First-principles data

When a Cl atom (bonded to Ti of the surface) of adsorbed atomic Cl on TiN(111) with a mixed O/OH termination (O:OH = 2:1) filling all sites of the next N layer (coverage = 1.08/nm2) is calculated with r2SCAN on r2SCAN+rVV10 geometries (remark: an idealized termination; a bond of the surface opens; the hole is probably overscreened in this small cell), the q_Bader(Cl) with the core hole (hole charge included) is 0.00 e and the adsorbate's uptake of Bader electrons in response to core ionisation (overstates the charge transfer) is 0.40.
We ran r2SCAN on r2SCAN+rVV10 geometries on a Cl atom (bonded to Ta, and to Cu of the surface; one of 4 alike) of intact adsorbed TaCl5 on clean (111) surface of copper (coverage = 1.14/nm2) and found that its ground-state Bader charge of Cl is -0.57 e, its q_Bader(Cl) with the core hole (hole charge included) is -0.03 e, its adsorbate's uptake of Bader electrons in response to core ionisation (overstates the charge transfer) is 0.70 and its range of initial-state Cl 2p3/2 core-level shifts among like atoms (max − min) is 0.21 eV.
When a Cl atom (bonded to Mo; accepting an H bond from O) of intact adsorbed MoOCl4 on amorphous HfO₂ with 6.7 OH groups/nm² (coverage = 0.84/nm2) is calculated with r2SCAN on r2SCAN+rVV10 geometries (remark: one small patch, and a learned potential made the glass; at best metastable, as a reacted form is lower; a bond of the surface opens), the ground-state Bader charge of Cl is -0.69 e, the q_Bader(Cl) with the core hole (hole charge included) is 0.01 e and the adsorbate's uptake of Bader electrons in response to core ionisation (overstates the charge transfer) is 0.17.
When a Cl atom (in AlCl2; bonded to Al) of reacted AlCl3 (split into AlCl2 (on Rh) and Cl (on Rh)) on clean (111) surface of rhodium (coverage = 1.01/nm2) is calculated with r2SCAN on r2SCAN+rVV10 geometries (remark: other products may be lower), the ground-state Bader charge of Cl is -0.79 e, the q_Bader(Cl) with the core hole (hole charge included) is -0.04 e and the adsorbate's uptake of Bader electrons in response to core ionisation (overstates the charge transfer) is 0.60.
When an interstitial Cl atom in NTa₂ (space group P3̄1m) (minimum-energy configuration, Cl_N plus kicked-out N, Cl coordination 6 Ta + 1 N, off-lattice host N) is calculated with r2SCAN meta-GGA, the Bader charge on Cl is -1.19 e and the Bader atomic volume of chlorine is 14.0 Å³.
We ran r2SCAN on r2SCAN+rVV10 geometries on a Cl atom (in Cl2Mo; bonded to Mo, and to 2 Mo of the surface) of the adsorbed product of the step MoCl3* → MoCl2* + Cl* (earlier: MoCl5 dissociates at its bond to Cl, then the fragment gives Cl to the face) on clean (110) surface of molybdenum (coverage = 0.89/nm2) (remark: the product may have lower forms) and found that its ground-state Bader charge of Cl is -0.66 e, its q_Bader(Cl) with the core hole (hole charge included) is -0.12 e and its adsorbate's uptake of Bader electrons in response to core ionisation (overstates the charge transfer) is 0.67.
We ran r2SCAN on r2SCAN+rVV10 geometries on a Cl atom (bonded to Si; one of 2 alike) of intact adsorbed SiHCl3 on Si(100)(2×1) with 0.5 ML NH₂ and 0.5 ML H paired on each dimer, with NH₂ confined to one side of the row (coverage = 0.85/nm2) and found that its ground-state Bader charge of Cl is -0.75 e, its q_Bader(Cl) with the core hole (hole charge included) is 0.02 e and its adsorbate's uptake of Bader electrons in response to core ionisation (overstates the charge transfer) is 0.14.
When a Cl atom (bonded to Si of the surface) of reacted AlMe2Cl (split into Al (on N), 2 × CH3 (on Si) and Cl (on Si)) on adsorbate-free β-Si₃N₄(0001) (coverage = 0.67/nm2) is calculated with r2SCAN on r2SCAN+rVV10 geometries (remark: the surface is metastable, as it has a lower form; other products may be lower), the ground-state Bader charge of Cl is -0.76 e, the q_Bader(Cl) with the core hole (hole charge included) is 0.00 e and the adsorbate's uptake of Bader electrons in response to core ionisation (overstates the charge transfer) is 0.23.
When a Cl atom (bonded to Si, and to Ti of the surface; one of 2 alike) of intact adsorbed SiHCl3 on bare, unpassivated (001) surface of the C54 polymorph of TiSi₂ (coverage = 0.64/nm2) is calculated with r2SCAN on r2SCAN+rVV10 geometries (remark: the thin slab distorts; the surface is metastable, as it has a lower form; at best metastable, as a reacted form is lower), the ground-state Bader charge of Cl is -0.77 e, the q_Bader(Cl) with the core hole (hole charge included) is -0.17 e and the adsorbate's uptake of Bader electrons in response to core ionisation (overstates the charge transfer) is 0.69.
When a Cl atom (bonded to Ti, and to In of the surface) of intact adsorbed TiCl4 on amorphous InGaZnO₄ with 6.9 OH groups/nm² (coverage = 0.86/nm2) is calculated with r2SCAN on r2SCAN+rVV10 geometries (remark: one small patch, and a learned potential made the glass; the surface is metastable, as it has a lower form; a bond of the surface opens), the ground-state Bader charge of Cl is -0.63 e, the q_Bader(Cl) with the core hole (hole charge included) is 0.04 e and the adsorbate's uptake of Bader electrons in response to core ionisation (overstates the charge transfer) is 0.23.
We ran r2SCAN on r2SCAN+rVV10 geometries on a Cl atom (bonded to Al) of intact adsorbed AlCl3 on pristine AlN(101̄0) (coverage = 1.08/nm2) (remark: at best metastable, as a reacted form is lower) and found that its ground-state Bader charge of Cl is -0.82 e, its q_Bader(Cl) with the core hole (hole charge included) is -0.03 e and its adsorbate's uptake of Bader electrons in response to core ionisation (overstates the charge transfer) is 0.18.
When a Cl atom (bonded to Ti; one of 2 alike) of gaseous dichlorobis(cyclopentadienyl)titanium (TiCp2Cl2) (isolated gas-phase molecule) is calculated with r2SCAN on r2SCAN+rVV10 geometries, the ground-state Bader charge of Cl is -0.62 e and the q_Bader(Cl) with the core hole (hole charge included) is 0.05 e.